DFT results

h-BN (No. 194), vacancy–Be defect pair (Va_N–Be_B), at the experimental lattice parameters, charge state -2
functional: DFT-r2SCAN
mean QTAIM charge q(B) of 2 atoms 1.6 Å from the centre of the defect: 0.89 e
mean QTAIM charge q(N) of 2 atoms 2.0 Å from the centre of the defect: -2.25 e
mean QTAIM charge q(N) of 2 atoms 2.5 Å from the centre of the defect: -2.20 e
mean QTAIM charge q(B) of 2 atoms 2.6 Å from the centre of the defect: 2.20 e
mean QTAIM charge q(N) of 2 atoms 3.0 Å from the centre of the defect: -2.23 e
mean QTAIM charge q(B) of 2 atoms 3.2 Å from the centre of the defect: 2.21 e